Crystal; Space group; System; Functional; E_surf [J/m2]
monoclinic Na2LaLuS4 (010) surface; C2/m; 10.1 Å film; GGA-PBE; 0.74